We ran r2SCAN+rVV10 on the reaction Si-N + H2S → Si-SH + H-N of one molecule with one Si-N bond in amorphous SiOCN (hydrogen content 11 at.%, cell composition Si40O40N18C10H14) (at one 1.74 Å bond picked for a low transition state, with the attacked Si bonded to 1 O, 1 N and 2 C, and the leaving N to 1 H and 2 Si at angles of 113° and 121° to the bond, in the product) (remark: the glass is a bond-switching model; the attacked bond doesn't fully break) and found that its distance from the attacked Si to the leaving N is 1.92 Å, its distance from the attacked Si to the molecule's S is 2.40 Å, its distance from the molecule's S to the transferred H is 2.39 Å and its distance from the leaving N to the transferred H is 1.03 Å.